First-principles data

| Crystal | Space group | Case | measured | Functional | Remark | Result |
|---|---|---|---|---|---|---|
| Sr3Hf2NbO9 | P4/mmm | - | - | PBE | - | formation energy per atom -3.19 eV per atom |
| YSc2InN4 | I-4m2 | -0.75% equibiaxial strain in (001) | - | HSEsol | - | calculated band gap 1.69 eV |
| Al2O3 | R3m | +1.5% uniaxial strain along [11-20], other dimensions held | - | rigid-ion Morse (force field) | - | energy difference ΔE with respect to the unstrained lattice 2.235 meV atom⁻¹; axial stress under uniaxial loading (tensile positive) 5.372 GPa |
| Bh CoPt | P-6m2 | at 8 GPa | CoPt (CuAuI type, P4/mmm) at ambient pressure: ordered moment = 1.6 μB (for Co, ordered) | vdW-DF-C09 | - | density of states N(E) averaged over approximately EF ± 0.2 eV 0.965 states/eV per atom; ⟨vF⟩ 3.714 10⁵ m/s; spin polarization ratio near the Fermi energy -63.39 %; maximum spin magnetic moment on a single atom 1.821 μB |
| ordered PtNiSi0.5Ge1.5 | Pm | - | - | MACE-MPA-0 (machine-learned potential) | - | average volume per atom 15.0 Å3/atom |
| HfTi4N5 | Immm | at 16 GPa | - | PBE | doubtful | longest N–neighbour distance in the first coordination sphere 2.170 Å |
| ZrTiO4 | I-4m2 | -1% biaxial strain in the (001) plane | - | PET-OMat-S (machine-learned potential) | - | energy difference ΔE with respect to the unstrained lattice 2.156 meV atom⁻¹; average in-plane stress (tensile positive) -2.573 GPa |
| InTe | Fm-3m | -1% uniaxial strain along [001] | - | PET-OMat-S (machine-learned potential) | - | energy difference ΔE with respect to the unstrained lattice 0.485 meV atom⁻¹; axial stress under uniaxial loading (tensile positive) -0.528 GPa |
| RuCo3 | Cmc2_1 | - | - | SevenNet-0 (machine-learned potential) | - | formation energy per atom 0.10 eV per atom |
| ordered In0.6Al0.4P0.8Sb0.2 | Cm | - | - | PET-OMAD-S (machine-learned potential) | - | ΘD (elastic) 306.7 K |
| Al3B3N4Sb2 | Amm2 | - | - | SevenNet-l3i5 (machine-learned potential) | doubtful: it includes the strain energy of another functional's geometry | formation energy per atom -0.16 eV per atom |
| FeCo3S8 | R-3 | +2% equibiaxial strain in (0001) | - | HSEsol | - | magnetic moment per atom 0.25 Bohr magnetons per atom |
| ordered Mo0.5W0.5O3 | P4mm | - | - | PBEsol | - | calculated minimum direct band gap 0.156 eV |
| W3SnSSe7 | P3m1 | -0.8% equibiaxial strain in (0001) | - | GFN1-xTB (tight binding) | doubtful: it relaxed to a cell whose proportions differ from the given one's by over 8% | density of states N(E) averaged over approximately EF ± 0.4 eV 0.167 states/eV per atom; energy difference ΔE with respect to the unstrained lattice 1.322 meV atom⁻¹; average in-plane stress (tensile positive) -1.228 GPa |
| AlF3 | Pm-3m | +2% biaxial strain in (001), no Poisson relaxation | - | r²SCAN+D3(BJ) | doubtful | orientationally averaged effective hole mass (harmonic average) 2.385 m0 |
| KYHf2Se6 | Amm2 | on the lattice of KYHf2S6 | - | PBEsol | - | ⟨dNN⟩ 2.597 Å; first-shell ⟨d⟩ at the Se site 2.647 Å |